{"compound": "cubic yttria", "space_group": "Ia-3, No. 206", "system": "vanadium atom occupying an Y lattice site, on the Y site with 6 O neighbours at a mean 2.28 Å, net spin 1 μB at charge +3 and 0 μB at charge +2", "method": "r²SCAN", "remark": "one charge would lose its carrier to a band; such values missed their lab check", "effective phonon energy (charge +3, along the +3/+2 configuration coordinate) [meV]": 25, "relaxation energy (charge +2, from the geometry of charge +3) [eV]": 1.18, "Huang Rhys factor (charge +2, from the geometry of charge +3)": 37, "effective phonon energy (charge +2, along the +3/+2 configuration coordinate) [meV]": 27, "emission width at 0 K (electron capture at charge +3) [eV]": 0.53}
{"compound": "beta-gallium(III) oxide", "system": "Sr(Ga), on the Ga site with 6 O neighbours at a mean 2.00 Å, net spin 1 μB at charge +2 and 2 μB at charge +1", "method": "HSE06", "remark": "the same atoms are lower as another defect; the spin is unsure; may be a broken-symmetry spin state; such values missed their lab check", "effective phonon energy (charge +2, along the +2/+1 configuration coordinate) [meV]": 37, "relaxation energy (charge +1, from the geometry of charge +2) [eV]": 1.39, "Huang Rhys factor (charge +1, from the geometry of charge +2)": 33, "effective phonon energy (charge +1, along the +2/+1 configuration coordinate) [meV]": 37}
{"compound": "monoclinic IGZO (InGaZnO4)", "space_group": "P2/m, No. 10", "system": "F(i)-Li(Zn) complex, with its cations ordered, net spin 3 μB at charge +1 and 2 μB at charge 0, in a metastable form at charge 0", "method": "HISS", "remark": "the same atoms are lower as another defect; such values missed their lab check", "effective phonon energy (charge +1, along the +1/0 configuration coordinate) [meV]": 24, "relaxation energy (charge 0, from the geometry of charge +1) [eV]": 1.60, "Huang Rhys factor (charge 0, from the geometry of charge +1)": 49, "effective phonon energy (charge 0, along the +1/0 configuration coordinate) [meV]": 30, "emission width at 0 K (electron capture at charge +1) [eV]": 0.50}
{"compound": "zinc-blende GaAs", "space_group": "F-43m", "system": "Se on As's site next to a vacancy of As, net spin 1 μB at charge +1 and 0 μB at charge 0", "method": "HSE06", "remark": "one charge is never the lowest (negative U); one vibration describes it poorly; such values missed their lab check", "effective phonon energy (charge +1, along the +1/0 configuration coordinate) [meV]": 8, "Huang Rhys factor (charge 0, from the geometry of charge +1)": 34, "effective phonon energy (charge 0, along the +1/0 configuration coordinate) [meV]": 11, "emission width at 0 K (electron capture at charge +1) [eV]": 0.06}
{"compound": "c-indium(III) oxide", "system": "Mg(In), on the In site with 6 O neighbours at a mean 2.19 Å, net spin 2 μB at charge +1 and 1 μB at charge 0", "method": "r²SCAN", "remark": "the same atoms are lower as another defect; one charge would lose its carrier to a band; such values missed their lab check", "effective phonon energy (charge +1, along the +1/0 configuration coordinate) [meV]": 27, "relaxation energy (charge 0, from the geometry of charge +1) [eV]": 0.29, "Huang Rhys factor (charge 0, from the geometry of charge +1)": 5.1, "effective phonon energy (charge 0, along the +1/0 configuration coordinate) [meV]": 37, "emission width at 0 K (electron capture at charge +1) [eV]": 0.33}
{"compound": "baddeleyite-type hafnia", "system": "v(O)-Ca(Hf) complex, on the O site with 3 Hf neighbours at a mean 2.08 Å, net spin 0 μB at charge +2 and 1 μB at charge +1, in a metastable form at charge +1", "method": "r²SCAN", "remark": "one charge is never the lowest (negative U); one vibration describes it poorly; such values missed their lab check", "effective phonon energy (charge +2, along the +2/+1 configuration coordinate) [meV]": 64, "Huang Rhys factor (charge +1, from the geometry of charge +2)": 85, "effective phonon energy (charge +1, along the +2/+1 configuration coordinate) [meV]": 42}
{"compound": "zinc-blende ZnS", "space_group": "F-43m", "system": "N on S's site, net spin 0 μB at charge +1 and 1 μB at charge 0", "method": "r²SCAN", "remark": "it has rearranged away from the named sites; one vibration describes it poorly; one charge would lose its carrier to a band; such values missed their lab check", "effective phonon energy (charge +1, along the +1/0 configuration coordinate) [meV]": 40, "Huang Rhys factor (charge 0, from the geometry of charge +1)": 120, "effective phonon energy (charge 0, along the +1/0 configuration coordinate) [meV]": 28}
{"compound": "alpha-quartz SiO2", "space_group": "P3221", "system": "interstitial F, net spin 0 μB at charge +1 and 1 μB at charge 0, in a metastable form at charge +1", "method": "HSE06", "remark": "the same atoms are lower as another defect; one vibration describes it poorly; such values missed their lab check", "effective phonon energy (charge +1, along the +1/0 configuration coordinate) [meV]": 34, "Huang Rhys factor (charge 0, from the geometry of charge +1)": 180, "effective phonon energy (charge 0, along the +1/0 configuration coordinate) [meV]": 29, "emission width at 0 K (electron capture at charge +1) [eV]": 1.02}
{"compound": "monoclinic zirconium dioxide", "system": "Ti(Zr), net spin 2 μB at charge +2 and 1 μB at charge +1", "method": "HSE06", "remark": "the same atoms are lower as another defect; such values missed their lab check", "effective phonon energy (charge +2, along the +2/+1 configuration coordinate) [meV]": 35, "relaxation energy (charge +1, from the geometry of charge +2) [eV]": 1.49, "Huang Rhys factor (charge +1, from the geometry of charge +2)": 34, "effective phonon energy (charge +1, along the +2/+1 configuration coordinate) [meV]": 40, "emission width at 0 K (electron capture at charge +2) [eV]": 0.61}
{"compound": "wurtzite zinc oxide", "space_group": "P63mc, No. 186", "system": "Se(O), net spin 0 μB at charge +2 and 1 μB at charge +1", "method": "DD-r2SCAN", "remark": "one vibration describes it poorly; such values missed their lab check", "effective phonon energy (charge +2, along the +2/+1 configuration coordinate) [meV]": 42, "effective phonon energy (charge +1, along the +2/+1 configuration coordinate) [meV]": 30}
{"compound": "antiferrodistortive STO", "system": "Cd(Ti), net spin 1 μB at charge +1 and 0 μB at charge 0, in a metastable form at charge 0", "method": "DD-r2SCAN", "remark": "depends on the cell's size; may include a distortion of the host itself; such values missed their lab check", "effective phonon energy (charge +1, along the +1/0 configuration coordinate) [meV]": 30, "relaxation energy (charge 0, from the geometry of charge +1) [eV]": 1.54, "Huang Rhys factor (charge 0, from the geometry of charge +1)": 44, "effective phonon energy (charge 0, along the +1/0 configuration coordinate) [meV]": 30, "emission width at 0 K (electron capture at charge +1) [eV]": 0.62}
{"compound": "anatase titanium dioxide", "system": "Co(Ti), net spin 2 μB at charge +1 and 1 μB at charge 0", "method": "HSE06", "remark": "the same atoms are lower as another defect; such values missed their lab check", "effective phonon energy (charge +1, along the +1/0 configuration coordinate) [meV]": 33, "relaxation energy (charge 0, from the geometry of charge +1) [eV]": 1.13, "Huang Rhys factor (charge 0, from the geometry of charge +1)": 22, "effective phonon energy (charge 0, along the +1/0 configuration coordinate) [meV]": 45}